DFT results

Calculations on the band of the bend of OH bonded to Si (mixed with the Si-O stretch of OH bonded to Si; motion of the slab's own bonds; the 3rd highest in wavenumber of 3 such; 2 modes per cell) at the reacting site before the step O-H* + SiH3(NiPr2) → O-SiH3* + HNiPr2 on amorphous SiO2 with 4.1 OH per nm² (1.5 nm² cell) with r²SCAN+rVV10 (remark: such values missed their lab check in r2SCAN+rVV10; one small patch, and a learned potential made the glass) yield a harmonic wave number of the lowest-energy mode in the band of 846 cm-1, an upper end of the band's harmonic frequency range of 878 cm-1, a harmonic IR band position for out-of-plane polarization of 853 cm-1 and a harmonic wavenumber for an electric field parallel to the surface of 863 cm-1. Calculations on the band of the bend of NH bonded to two Si (5 modes per cell) at the reacting site before the step N-H* + HfCl4 → N-HfCl3* + HCl on (10-10) surface of β-Si3N4 bearing 4.5 NH2 and 4.5 NH per square nanometer (cell area 1.3 nm²) with r²SCAN+rVV10 (remark: such values missed their lab check in r2SCAN+rVV10) yield a harmonic wave number of the lowest-energy mode in the band of 1153 cm-1 and an upper end of the band's harmonic frequency range of 1170 cm-1. Calculations on the band of the antisymmetric C-H stretch of CH3 bonded to Si (6 modes per cell) at the reacting site after the step SiMe3(NMe2) → SiMe3* + NMe2* on bare Au(111) (1.2 nm² cell) with r²SCAN+rVV10 (remark: such values missed their lab check in r2SCAN+rVV10; the real surface's full reconstruction is left out; the product may have lower forms) yield a harmonic wave number of the lowest-energy mode in the band of 3069 cm-1 and an upper end of the band's harmonic frequency range of 3101 cm-1. With r²SCAN+rVV10, we obtain for the band of the rock of CH3 bonded to Si (mixed with the antisymmetric Si-C stretch of CH3 bonded to Si; the 2nd highest in wavenumber of 3 such; 2 modes per cell) at the reacting site after the step SiMe3(NMe2) → SiMe3* + NMe2* on p(2×2)-O on Ru(0001) at a quarter monolayer in hcp hollows (cell area 1.0 nm²) (remark: such values missed their lab check in r2SCAN+rVV10; the product may have lower forms) a harmonic wave number of the lowest-energy mode in the band of 751 cm-1 and an upper end of the band's harmonic frequency range of 758 cm-1. Calculations on the band of the umbrella of CH3 bonded to N (mixed with the antisymmetric deformation of CH3 bonded to N; 6 modes per cell) at the reacting site after the step HfCp(NMe2)3 → Hf(C5H5)(NMe2)2* + NMe2* on p(2×2) buckled-dimer reconstruction of clean Si(100) (cell area 1.2 nm²) with r²SCAN+rVV10 (remark: the product may have lower forms) yield a harmonic wave number of the lowest-energy mode in the band of 1404 cm-1 and an upper end of the band's harmonic frequency range of 1442 cm-1. With r²SCAN+rVV10, we obtain for the band of the symmetric C-H stretch of CH3 bonded to C (2 modes per cell) at the reacting site after the step O-H* + GaEt3 → O-GaEt2* + C2H6 on hydroxyl-terminated monoclinic HfO2(-111) with 2.3 terminal and 2.3 bridged OH per nm² (cell area 1.3 nm²) (remark: such values missed their lab check in r2SCAN+rVV10; the product may have lower forms) a harmonic wave number of the lowest-energy mode in the band of 2961 cm-1, an upper end of the band's harmonic frequency range of 2993 cm-1, a harmonic IR band position for out-of-plane polarization of 2962 cm-1 and a harmonic wavenumber for an electric field parallel to the surface of 2974 cm-1. With r²SCAN+rVV10, we obtain for the band of the symmetric C-H stretch of CH3 bonded to C (3 modes per cell) at the reacting site before the step O-H* + O-SiH2(NHtBu)* → (O)2SiH2* + tBuNH2 (earlier: SiH2(NHtBu)2 binds at O-H and loses NHtBu as tBuNH2) on amorphous InGaZnO4 with 6.9 OH per nm² (1.2 nm² cell) (remark: such values missed their lab check in r2SCAN+rVV10; one small patch, and a learned potential made the glass) a harmonic wave number of the lowest-energy mode in the band of 2981 cm-1, an upper end of the band's harmonic frequency range of 3021 cm-1, a harmonic IR band position for out-of-plane polarization of 3014 cm-1 and a harmonic wavenumber for an electric field parallel to the surface of 2989 cm-1. With r²SCAN+rVV10, we obtain for the band of the symmetric C-H stretch of CH3 bonded to C (3 modes per cell) at the reacting site after the step Si-H* + Hf(NEtMe)4 → Si-Hf(NEtMe)3* + HNEtMe on Si0.5Ge0.5(100)-(2×1), with one H on each dimer atom (1.2 nm² cell) (remark: one random arrangement of the alloy; the product may have lower forms) a harmonic wave number of the lowest-energy mode in the band of 3010 cm-1 and an upper end of the band's harmonic frequency range of 3016 cm-1.